DFT results

When a neutral Te vacancy (site 2 of 2) in La6Ge2AsTe3 (P-1) (36-atom cell) is calculated with DFT-HSE06, the density of states within about 0.4 eV of the Fermi level is 0.312 states/eV per atom. We ran DFT-PBEsol on trigonal Ta15ScNb14C15 (#157) and found that its density of states within about 0.4 eV of the Fermi level is 0.444 states/eV per atom.